DFT results

PET-OMat-S (machine-learned potential) predicts that AlIn₂As₂Sb [Imm2] ((010) plane strained biaxially by -1.2%) has an energy relative to the unstrained cell of 2.662 meV/atom and a mean in-plane stress, positive in tension of -1.199 GPa.

PET-OMat-S (machine-learned potential) gives Hg₅SSe₃Te [Imm2] a shear modulus (Hill average) of 14.15 GPa, a Young's modulus (Hill average) of 37.97 GPa, a Poisson's ratio (Hill average) of 0.342, a longitudinal speed of sound in a polycrystal of 2.811 km/s, a transverse speed of sound in a polycrystal of 1.378 km/s and an elastic Debye temperature of 146.4 K.

LAK gives Mo₂LaLiO₈ [I4̄] a computed smallest direct gap of 3.958 eV.

DFT-LDA predicts that Al₂CoIr [P4/mmm] (ε_[100] = +1.6%, uniaxial) has a magnetic moment of 0.00 μB per atom.